DFT results

We ran r²SCAN+rVV10 on antipolar orthorhombic (Pbca) Hf0.5Zr0.5O2 with Sc on 6.25% of the cation sites and Ta on 6.25% of the cation sites (stress-free, one quasi-random Hf14Zr14Sc2Ta2O64 cell) and found that its mean Bader charge of Sc is 2.14 e, its mean Bader charge of Hf is 2.73 e, its mean Bader charge of Zr is 2.69 e, its mean Bader charge of Ta is 3.04 e and its mean Bader charge of O is -1.35 e.
When Sc-doped, O-deficient tetragonal ZrO2 (P42/nmc) with Sc on 6.25% of cation sites and compensating vacancies on 1.56% of O sites (Zr30Sc2O63 SQS supercell, one configuration, matched to the polar phase's (111) plane at -2% biaxial strain, own lowest-energy orientation) is calculated with r²SCAN+rVV10, the mean Bader charge of Sc is 2.12 e, the mean Bader charge of Zr is 2.69 e and the mean Bader charge of O is -1.35 e.
We ran r²SCAN+rVV10 on Sc- and F-doped o-ZrO2 (Pca2₁), Sc on 3.12% of cation sites and F on 1.56% of anion sites (unstressed, disorder represented by a single Zr31ScO63F quasirandom cell) and found that its mean Bader charge of Sc is 2.14 e, its mean Bader charge of Zr is 2.69 e, its mean Bader charge of O is -1.34 e and its mean Bader charge of F is -0.82 e.
When the polar Pca2₁ phase of Hf0.5Zr0.5O2 with 6.25 cat.% Sc and compensating vacancies on 1.56% of O sites (Hf15Zr15Sc2O63 SQS supercell, one configuration, matched to the polar phase's (001) plane at 0% biaxial strain, own lowest-energy orientation) is calculated with r²SCAN+rVV10, the mean Bader charge of Sc is 2.12 e, the mean Bader charge of Hf is 2.73 e, the mean Bader charge of Zr is 2.69 e and the mean Bader charge of O is -1.36 e.
We ran r²SCAN+rVV10 on the polar Pca2₁ phase of Hf0.5Zr0.5O2 with 12.5 cat.% Sc and compensating vacancies on 3.12% of O sites ((001) film, +2% epitaxial strain, one Hf14Zr14Sc4O62 SQS supercell) and found that its mean Bader charge of Sc is 2.12 e, its mean Bader charge of Hf is 2.73 e, its mean Bader charge of Zr is 2.68 e and its mean Bader charge of O is -1.36 e.
When HfO2 in the tetragonal P42/nmc phase with 9.38% scandium and 9.38% phosphorus substitution on the cation sublattice (unstressed, disorder represented by a single Hf26Sc3P3O64 quasirandom cell) is calculated with r²SCAN+rVV10 (remark: the tetragonal cell is distorted, and is tetragonal only on average), the mean Bader charge of Sc is 2.14 e, the mean Bader charge of Hf is 2.73 e, the mean Bader charge of P is 3.87 e and the mean Bader charge of O is -1.39 e.
We ran r²SCAN+rVV10 on Sc- and F-doped o-HfO2 (Pca2₁), Sc on 3.12% of cation sites and F on 1.56% of anion sites (unstressed, disorder represented by a single Hf31ScO63F quasirandom cell) and found that its mean Bader charge of Sc is 2.14 e, its mean Bader charge of Hf is 2.73 e, its mean Bader charge of O is -1.37 e and its mean Bader charge of F is -0.82 e.
When monoclinic (P21/c) HfO2 with Sc on 6.25% of the cation sites and Ta on 6.25% of the cation sites (stress-free, one quasi-random Hf28Sc2Ta2O64 cell) is calculated with r²SCAN+rVV10, the mean Bader charge of Sc is 2.13 e, the mean Bader charge of Hf is 2.72 e, the mean Bader charge of Ta is 3.04 e and the mean Bader charge of O is -1.35 e.